First-principles data

tantalum gallium carbide Ta2Ga2C (P63/mmc), (10-12) slab / r2SCAN+rVV10 / work function: 4.13 eV
zirconium zinc germanide ZrZnGe (Pnma), (013) slab / r2SCAN meta-GGA / work function: 4.13 eV
Ni9SiTe2 (I4/mmm), (116) surface, no spin / r2SCAN meta-GGA / work function: 4.69 eV
(014)-oriented Ti4Ge3Si surface (P21/m) / r2SCAN meta-GGA / work function: 4.37 eV
Y2NiRhBi2 intermetallic (P-4m2), (001) slab, no spin / r2SCAN meta-GGA / work function: 3.85 eV
MnCo4Al5 (P4/mmm), (105) surface / r2SCAN meta-GGA / work function: 4.70 eV
(001)-oriented NbTe2Se2 surface (C2/c) / r2SCAN+rVV10 / work function: 4.30 eV
Zr3Sn intermetallic (Pm-3m), (211) slab / r2SCAN meta-GGA / work function: 3.75 eV
yttrium bismuth oxide Y2BiO2 (P-3m1), (01-12) slab / r2SCAN meta-GGA / work function: 3.57 eV
NbSiSb (P4/nmm), (001) surface / r2SCAN meta-GGA / work function: 4.89 eV
NdNi2Si2 (I4/mmm), (112) surface, no spin / r2SCAN meta-GGA / work function: 4.06 eV
molybdenum nitride MoN (P63/mmc), (10-10) slab / r2SCAN meta-GGA / work function: 4.82 eV; vs measured: MoN (phase not stated): work function 5.33 eV (capacitor top electrode material)
Zr2Ir intermetallic (I4/mcm), (101) slab / r2SCAN meta-GGA / work function: 3.75 eV
Ac3Cu4Si4 (Immm), (114) surface / r2SCAN meta-GGA / work function: 3.32 eV
(101)-oriented CoAgSbTe3 surface (P21), no spin / r2SCAN+rVV10 / work function: 4.53 eV
Fe2Pd5 (C2/c), (51-1) surface / r2SCAN meta-GGA / work function: 4.71 eV